Simulation summary

crystal & symmetry & functional & result \\
\hline
Sr$_{4}$Cu$_{2}$Al$_{3}$ & C2/m, #12 & r2SCAN & elastic tensor component C$_{44}$ 13.3 GPa; elastic tensor component C$_{55}$ 21.7 GPa; elastic tensor component C$_{66}$ 22.9 GPa; elastic tensor component C$_{15}$ -4.2 GPa; elastic tensor component C$_{25}$ -4.8 GPa; elastic tensor component C$_{35}$ 8.5 GPa \\
Ba$_{2}$Ca$_{3}$Si$_{7}$ & P$\bar{6}$2m, #189 & r2SCAN & elastic tensor component C$_{11}$ 100 GPa; elastic tensor component C$_{12}$ 33.8 GPa; elastic tensor component C$_{13}$ 27.5 GPa; elastic tensor component C$_{33}$ 116 GPa; elastic tensor component C$_{44}$ 39.8 GPa \\